{"compound": "ZrTi2Ni", "space_group": "Cmcm", "system": "(130) surface, no spin", "method": "DFT (r2SCAN)", "work function Φ [eV]": 4.26}
{"compound": "AgIrNd2(100) surface", "space_group": "P2_1/m, #11", "method": "DFT-PBEsol", "work function Φ [eV]": 2.81}
{"compound": "Sc2N", "space_group": "Fd-3m", "system": "(100) surface", "method": "DFT (r2SCAN)", "work function Φ [eV]": 2.87}
{"compound": "Pb6Te5(021) surface", "space_group": "C2/m, #12", "method": "r²SCAN+rVV10", "work function Φ [eV]": 3.68}
{"compound": "Pd8Ge2Si(001) surface", "space_group": "C2/m, #12", "method": "DFT (r2SCAN)", "work function Φ [eV]": 4.64}
{"compound": "Ho3N2(10-13) surface", "space_group": "P-3m1, #164", "method": "DFT (r2SCAN)", "work function Φ [eV]": 2.66}
{"compound": "FeB-type HfSi(211) surface", "method": "DFT (r2SCAN)", "work function Φ [eV]": 3.84}
{"compound": "CuZr2Ge4(010) surface", "space_group": "Cmcm, #63", "method": "r²SCAN+rVV10", "work function Φ [eV]": 4.30}
{"compound": "TlEr3S(301) surface", "space_group": "Pnma, #62", "method": "DFT (r2SCAN)", "work function Φ [eV]": 3.31}
{"compound": "Y2PS(10-14) surface", "space_group": "R-3m, #166", "method": "DFT (r2SCAN)", "work function Φ [eV]": 2.68}
{"compound": "Co2UGe2(105) surface", "space_group": "I4/mmm, #139", "method": "DFT (r2SCAN)", "work function Φ [eV]": 3.88}
{"compound": "GaPdBa(201) surface", "space_group": "P2_13, #198", "method": "DFT (r2SCAN)", "work function Φ [eV]": 2.84}
{"compound": "AlRhSc2(111) surface", "space_group": "Fm-3m, #225", "method": "DFT (r2SCAN)", "work function Φ [eV]": 3.77}
{"compound": "Cu2Gd2As3O(10-2) surface", "space_group": "P2_1/m, #11", "method": "DFT (r2SCAN)", "work function Φ [eV]": 4.66}
{"compound": "Sr4Pd5Zn3", "space_group": "P-6m2", "system": "(11-28) surface", "method": "DFT (r2SCAN)", "work function Φ [eV]": 3.15}
{"compound": "ZrPd", "space_group": "Cmcm", "system": "(010) surface", "method": "r²SCAN+rVV10", "work function Φ [eV]": 3.84}
{"compound": "CaAg", "space_group": "Cmcm", "system": "(150) surface", "method": "r²SCAN+rVV10", "work function Φ [eV]": 3.03}
{"compound": "AuMg2Sr(010) surface", "space_group": "Cmcm, #63", "method": "DFT (r2SCAN)", "work function Φ [eV]": 2.48}
{"compound": "ZnNi2Sc2(001) surface", "space_group": "Immm, #71", "system": "spin polarisation off", "method": "DFT (r2SCAN)", "work function Φ [eV]": 2.79}
{"compound": "Pd5MgTe(100) surface", "space_group": "P4/mmm, #123", "method": "DFT-PBEsol", "work function Φ [eV]": 4.60}
{"compound": "AsTe(210) surface", "space_group": "Fm-3m, #225", "method": "r²SCAN+rVV10", "work function Φ [eV]": 4.44}
{"compound": "Be4ReV(110) surface", "space_group": "F-43m, #216", "method": "DFT (r2SCAN)", "work function Φ [eV]": 4.83}
{"compound": "Co2GeAs(210) surface", "space_group": "P2_1/c, #14", "system": "spin polarisation off", "method": "DFT-PBEsol", "work function Φ [eV]": 4.79}
{"compound": "Zn9Pd2Ca3(011) surface", "space_group": "Immm, #71", "method": "DFT (r2SCAN)", "work function Φ [eV]": 3.63}